[PBEsol] Zr3Pt2Ni (P21/m): energy of formation = -0.88 eV/atom
[HSE06] KNaCu2Te2 (P-3m1): energy of formation = -0.72 eV/atom
[TM] SiGeS4 (P-3m1), 2 + 2 superlattice (remark: doubtful: it includes the strain energy of another functional's geometry): energy of formation = -0.53 eV/atom
[LDA] VMoWSi₃C₆ (P3m1), periodic 2/2 multilayer (remark: doubtful: it includes the strain energy of another functional's geometry): energy of formation = 0.21 eV/atom
[r²SCAN] Ag₂SnAs₂ (P3̄m1): energy of formation = 0.09 eV/atom
[LDA] ScInTe₂ (P3̄m1), periodic 1/1 multilayer (remark: doubtful: it includes the strain energy of another functional's geometry): energy of formation = -0.82 eV/atom
[MACE-MPA-0 (machine-learned potential)] Ag₂In (Cmcm): energy of formation = -0.05 eV/atom
[RPA@r2SCAN] GaInO₂ (R3̄m): energy of formation = -1.34 eV/atom